{"compound": "RbGe2AsBr2", "space_group": "P-6m2", "method": "PET-OMat-S (machine-learned potential)", "lowest ω_opt(Γ) (< 0 if imaginary) [cm-1]": 39.72}
{"compound": "TaSi₇C₈", "space_group": "#160", "method": "PET-OMat-S (machine-learned potential)", "lowest ω_opt(Γ) (< 0 if imaginary) [cm-1]": 59.85}
{"compound": "CuLuK₂I₆", "space_group": "#225", "method": "PET-OMat-S (machine-learned potential)", "lowest ω_opt(Γ) (< 0 if imaginary) [cm-1]": -33.87}
{"compound": "Zn₂N", "space_group": "#166", "method": "PBE+D3(BJ)", "lowest ω_opt(Γ) (< 0 if imaginary) [cm-1]": 136.2}
{"compound": "Sc₂ZnO₄ spinel", "method": "SevenNet-l3i5 (machine-learned potential)", "lowest ω_opt(Γ) (< 0 if imaginary) [cm-1]": 109.9}
{"compound": "TaSbO5", "space_group": "Cmcm", "method": "CHGNet 0.3.0 (machine-learned potential)", "lowest ω_opt(Γ) (< 0 if imaginary) [cm-1]": 44.29}
{"compound": "PbMgN₂", "space_group": "#166", "method": "PET-OMat-S+D3(BJ) (machine-learned potential)", "lowest ω_opt(Γ) (< 0 if imaginary) [cm-1]": 168.3}
{"compound": "Sn₃HfS₈", "space_group": "#166", "method": "DFT-PBE", "lowest ω_opt(Γ) (< 0 if imaginary) [cm-1]": 30.69}
{"compound": "Pt₂ThSi₂", "space_group": "#129", "system": "biaxial ε_∥ = -1%, (001) plane", "method": "DFT-PBEsol", "lowest ω_opt(Γ) (< 0 if imaginary) [cm-1]": 75.37}
{"compound": "CoNiAl2", "space_group": "Cmmm", "method": "DFT-PBEsol", "lowest ω_opt(Γ) (< 0 if imaginary) [cm-1]": 148.6}
{"compound": "half-Heusler FeTaSb", "space_group": "#216", "method": "PBE+U", "lowest ω_opt(Γ) (< 0 if imaginary) [cm-1]": 173.3, "one-third of the trace of the high-frequency dielectric tensor": 21.47, "direction-averaged n(0)": 4.634, "birefringence (n_e − n_o)": 0.000}
{"compound": "TiNbSi4", "space_group": "Amm2", "method": "PET-OMat-S (machine-learned potential)", "lowest ω_opt(Γ) (< 0 if imaginary) [cm-1]": 147.9}
{"compound": "BN", "space_group": "#187", "method": "GFN1-xTB (tight binding)", "lowest ω_opt(Γ) (< 0 if imaginary) [cm-1]": 10.17}
{"compound": "Al₃Ga₂ScN₆", "space_group": "#156", "method": "DFT-r2SCAN", "lowest ω_opt(Γ) (< 0 if imaginary) [cm-1]": 75.28, "one-third of the trace of the high-frequency dielectric tensor": 5.017, "direction-averaged n(0)": 2.240, "birefringence (n_e − n_o)": 0.002}
{"compound": "AlCo₂Ir", "space_group": "#123", "method": "PET-OMat-S (machine-learned potential)", "lowest ω_opt(Γ) (< 0 if imaginary) [cm-1]": 146.6}
{"compound": "Ge₂Si", "space_group": "#12", "system": "biaxial ε_∥ = +1%, (001) plane", "method": "DFT-PBE", "lowest ω_opt(Γ) (< 0 if imaginary) [cm-1]": 86.89}
{"compound": "BiSbSe3", "system": "sheet", "method": "DFT (LDA)", "lowest ω_opt(Γ) (< 0 if imaginary) [cm-1]": 49.06}
{"compound": "TaScAl₂O₇", "space_group": "#65", "method": "MACE-MPA-0 (machine-learned potential)", "lowest ω_opt(Γ) (< 0 if imaginary) [cm-1]": -313.6}
{"compound": "Nb₂SrBaO₆", "space_group": "#123", "method": "MACE-MPA-0 (machine-learned potential)", "lowest ω_opt(Γ) (< 0 if imaginary) [cm-1]": 40.39}
{"compound": "Eu₃SrO₄", "space_group": "#221", "method": "MACE-MPA-0 (machine-learned potential)", "lowest ω_opt(Γ) (< 0 if imaginary) [cm-1]": 94.56}
{"compound": "Nb₂GeO₆", "space_group": "#164", "method": "DFT-PBEsol", "lowest ω_opt(Γ) (< 0 if imaginary) [cm-1]": -91.87}
{"compound": "GaBN₂", "space_group": "#156", "method": "DFT-PBEsol", "lowest ω_opt(Γ) (< 0 if imaginary) [cm-1]": 260.8, "one-third of the trace of the high-frequency dielectric tensor": 5.460, "direction-averaged n(0)": 2.337, "birefringence (n_e − n_o)": 0.085}
{"compound": "B₂NP", "space_group": "#187", "method": "MACE-MPA-0+D3(BJ) (machine-learned potential)", "lowest ω_opt(Γ) (< 0 if imaginary) [cm-1]": -269.2}
{"compound": "BaSrHf2O6", "space_group": "Amm2", "method": "SevenNet-l3i5+D3(BJ) (machine-learned potential)", "remark": "doubtful", "lowest ω_opt(Γ) (< 0 if imaginary) [cm-1]": 47.52}